First-principles data

AgCdAlS₃ (Cm); DFT (PBEsol) (remark: doubtful); orientationally averaged electronic relative permittivity εr,∞ 6.389; direction-averaged n(0) 2.528
ZrSn₂S₃Se₃ (P3m1), +1.5% [112̄0] uniaxial strain, lateral dimensions fixed; HSE06+D3(BJ); minimum optical phonon frequency ω_min at the Γ point (imaginary modes negative) 25.46 cm^-1